DFT results

Formula	Space group	System	Functional	Remark	Result
monoclinic HfO2	P21/c, #14	complex of a substitutional F impurity at the O site and a H interstitial (F_O–H_i), 3-fold Hf-coordinated O site, mean distance 2.08 Å, total magnetic moment 1 μB for q = -1 and 0 μB for q = -2, metastable configuration for q = -2	DD-r2SCAN + one-dimensional multiphonon theory with HSE06 coupling	one charge is never the lowest (negative U); such values missed their lab check badly, and real capture can be far faster	electron capture cross section by direct multiphonon emission at 300 K for the defect in charge state -1 3.6e-17 cm²
dissociation of NiFCl into NiCl and F in the gas phase	-	-	CCSD(T)//ωB97X-D3(BJ)	not checked against measurements	bond dissociation energy at 0 K 4.88 eV
BPSG with an atomic ratio B:P:Si = 3:2:14 (modeled as Si28B6P4O75)	-	reaction P=O + HF → P(F)-OH of one molecule with one P=O bond, one site chosen for a low-lying TS, bond length 1.45 Å, attacked P neighbors: 4 O, double-bond O neighbors: 1 P	PBE0-D3(BJ) on r2SCAN+rVV10 geometries	the same calculation in r2SCAN+rVV10 missed its lab check on reaction energies; the glass is a bond-switching model	E(product) − E(empty glass) − E(free molecule) 0.13 eV
gaseous IrI	-	name: iridium monoiodide	PBE0-D3(BJ)//ωB97X-D3(BJ)	not checked against measurements; a ground state's spin is unsure; probably a little low, as the bonds to iodine come out too short	anion vertical detachment energy 2.12 eV
gaseous Ga(allyl)2	-	name: bis(allyl)gallium	ωB97M-V without VV10//ωB97X-D3(BJ)	-	magnitude of the dipole moment 0.10 D
alpha-Al2O3	R-3c	C on O's site next to N on O's site, charge +1, spin 1, about C1 symmetry	PBEsol on HSE06 geometries	the ground state is unsure	total spin population on the Al atoms 0.33 electrons; total spin population on the C atoms 0.97 electrons; total spin population on the N atoms 0.37 electrons; total spin population on the O atoms 0.33 electrons
gas-phase reaction CH4 → CH3 + H	-	-	a collision-limit estimate on CCSD(T)//PBE0-D3(BJ) with Lindemann falloff	not checked against measurements	log10 of the upper-bound rate coefficient in s⁻¹ (300 °C, 100 Pa N2 buffer gas) -26.6
(2×2)-O/Ru(0001) (0.25 ML, hcp hollow)	-	C atom (in C2H5; bonded to 2 H and C, and to 2 Ru of the surface) of reacted RuCpEt(CO)2 (split into C7H5O2Ru (on Ru) and C2H5 (on Ru)), coverage = 0.99/nm2	RPBE ΔSCF on r2SCAN+rVV10 geometries	not checked against measurements; other products may be lower	core-level C 1s binding-energy shift (relative to C bonded to 2 H, C and Ru in gaseous RuCpEt(CO)2, after adding the adsorbate-free surface's work function) -0.64 eV
P2O5-SiO2 glass with an atomic ratio Si:P of 8:1 (model composition Si32P4O74)	-	reaction Si-O + HF → Si-F + H-O of one molecule with one Si-O bond, attack on Si bonded to 4 O, cleaving one typical 1.61 Å bond to O that bridges 2 Si at 162°	r2SCAN on r2SCAN+rVV10 geometries	barely checked against measurements; the glass is a bond-switching model; probably about 0.2 eV too low, to judge by coupled cluster on molecules; a higher saddle may lie on the way	TS energy (relative to the isolated molecule and bare glass) 1.36 eV; energy barrier relative to the most stable pre-reaction complex at the bond 1.96 eV
gas-phase silylation Al(CH3CH(CH3)O)(CH3)2 + Si2H6 → Al(CH3CH(CH3)O)(SiH3)(CH3) + SiH3CH3	-	-	CCSD(T)//ωB97X-D3(BJ)	not checked against measurements	ΔH_rxn at 298 K 1.7 kJ mol⁻¹
fluorine substituting for oxygen in amorphous indium gallium zinc oxide (In:Ga:Zn = 2:3:1)	-	fourfold-coordinated O site, originally 1.91 Å from Ga, 1.95 and 1.98 Å from two Zn, 2.20 Å from In, Fermi level at the bottom of the conduction band, ½F2 and ½O2 as references	HSE06 (relaxed in HSE06)	a learned potential made the glass; not checked against measurements; one site in one model; the ion has left its site, so it's more like an interstitial near a neutral vacancy	formation energy in charge state -1 0.55 eV
Co	Fm-3m	interstitial N, ferromagnetic, under 1 bar each of NH3 and H2, if no compound forms	PBEsol on rescaled RPBE geometries	the same calculation in RPBE missed its lab check on heats of solution; beyond the dilute limit, so only a formal value	log10 of the equilibrium concentration of dissolved N in atoms per host atom at 800 °C -1.5
gas-phase reaction Ga(NEtMe)3 + NH3 → Ga(NH2)(NEtMe)2 + HNEtMe	-	-	CCSD(T)//PBE0-D3(BJ)	not checked against measurements	enthalpy of reaction at 298 K -3.4 kJ mol⁻¹
B3 Os2	P63/mmc, #194	relaxed using the r2SCAN functional	r2SCAN + Boltzmann transport with a constant mean free path	this method missed its lab check	apparent carrier concentration from the magnitude of the mean Hall coefficient at 295 K 2.02 ×10²² cm⁻³; μ_Hall/ℓ (T = 295 K, MFP ℓ in nm) 1.96 cm² V⁻¹ s⁻¹
h-BN	P63/mmc	vacancy of B next to interstitial H, at the measured lattice, charge 0, Cs symmetry, local vibrational mode: the only one, mainly a stretch of N-H	DFT-r2SCAN	-	deuterium isotopic shift Δν in the harmonic approximation (D substituted for the defect H) -889.2 1/cm; harmonic H/D frequency ratio with the defect's H replaced by D 1.365; Δω_harm (¹⁴N → ¹⁵N at an N site 1.02 Å from the defect H) -7.5 1/cm
L10 PdZn	-	-	DFT-r2SCAN	not checked against measurements	ballistic conductance per unit area across the (001) plane 0.923 ×10¹⁵ S/m²; ballistic conductance per unit area across the (100) plane 0.626 ×10¹⁵ S/m²; ballistic conductance per unit area across the (110) plane 0.535 ×10¹⁵ S/m²; ballistic conductance per unit area across the (101) plane 0.700 ×10¹⁵ S/m²; ballistic conductance per unit area across the (111) plane 0.662 ×10¹⁵ S/m²; orientation-averaged ballistic conductance per unit area 0.686 ×10¹⁵ S/m²
Cu2O(100) with 5.6 bridging OH per 100 Å² (model for the native oxide on copper)	-	reaction [C2H5O]* + HfCl4 → Cl* + [C2H5O]HfCl3 at a full inhibitor layer of ethanol (bound by EtOH + OH* → C2H5O* + H2O; 5.6 per nm²), less one molecule per cell,, 1.43 nm² supercell, gas pressure 10 Pa	transition-state theory on r2SCAN+rVV10	not checked against measurements; from a constrained structure, not a true saddle; in the adsorbed product the ligand only bridges to the surface; other bonds change too; with estimated vibrations	log10 kr (reverse reaction, kr in s⁻¹) at 250 °C 8.5
reaction BH(OH2)(g) + e⁻ → BH⁻(g) + H2O(g)	-	-	B2GP-PLYP-D3(BJ)//ωB97X-D3(BJ)	not checked against measurements; a structure keeps a stray imaginary mode; the neutral has a lower form	thermochemical threshold at 0 K 0.16 eV
wurtzite ZnO alloyed with Mg at 66.7% of the cation sites	-	(0001) film, biaxial strain ε = -3%, one Mg32Zn16O48 quasirandom cell, no domain walls	r2SCAN+rVV10	not checked against measurements	stiffness coefficient C11 220 GPa; stiffness coefficient C12 129 GPa; stiffness coefficient C13 107 GPa; stiffness coefficient C33 240 GPa; stiffness coefficient C44 39 GPa
YNi12B6	R-3m	r2SCAN structure	HSE06 + Boltzmann transport with a constant mean free path	the same calculation in r2SCAN missed its lab check	weak-field ordinary Hall coefficient at 295 K with the magnetic field along the a axis -0.973 ×10⁻¹⁰ m³/C; 295 K low-field ordinary Hall coefficient (B along c, electrons negative, holes positive) 0.197 ×10⁻¹⁰ m³/C; direction-averaged ordinary low-field Hall coefficient RH at 295 K (negative for electrons) -0.583 ×10⁻¹⁰ m³/C
In adatom on substrate-free graphene with a V2 (divacancy) defect	-	in its most strongly bound position	r2SCAN+rVV10	-	magnitude of z relative to the sheet midplane 0.56 Å; net Bader charge of In 1.26 e; distance of closest approach between In and C atoms 2.07 Å
*Al(CH3CH(CH2)CH3)3Cl + *Rh(PF3)2 → *Al(CH3CH(CH2)CH3)2Cl + *Rh(CH3CH(CH2)CH3)(PF3)2 over RhAl(110) (Al/Rh-terminated)	-	-	RPBE//rev-vdW-DF2	this method puts whole depositions too far uphill; an adsorbate has partly split	energy change of the surface reaction, each species adsorbed on its own -0.03 eV
C(ads) on the Ta (110) facet	-	lowest-energy site at a coverage of 1.6 C/nm²	rev-vdW-DF2	-	ν_min(C) (lowest of 3 modes, fixed host) 299 1/cm; vibrational wavenumber of C in the frozen host (intermediate mode of three) 530 1/cm; frozen-host frequency of the hardest of the three vibrational modes of the carbon atom 803 1/cm
initially bare amorphous InGaZnO4, after adsorbing 3.4 HBr per nm²	-	removal of one surface atom as H2O(g), 1.16 nm² cell	rev-vdW-DF2//r2SCAN+rVV10	not checked against measurements; a rebuilt layer, which a real surface needn't reach; an upper bound; one patch of a glass that a learned potential made	lowest-energy removal cost among the sites examined, any ligands taken off the surface 1.66 eV